Simulation summary

Formula; Case; Method; Restoring force on Al at 51.96 fs [eV/Å]; Restoring force on Al at 60.12 fs [eV/Å]; Restoring force on Al at 70.64 fs [eV/Å]; Restoring force on Al at 80.14 fs [eV/Å]; Restoring force on Al at 92.55 fs [eV/Å]; Restoring force on Al at 106.24 fs [eV/Å]
clean Al(100) surface; recoil ejection of Al from the surface, kick along the outward normal to the Al atom, which has 12 Al-Al bonds to the surface and lies 2.03 Å below the highest atom, 1.27 nm² cell at 0 K, one trajectory after a recoil of 12.36 eV; r2SCAN molecular dynamics; 1.16; 1.18; 1.09; 1.00; 0.87; 0.71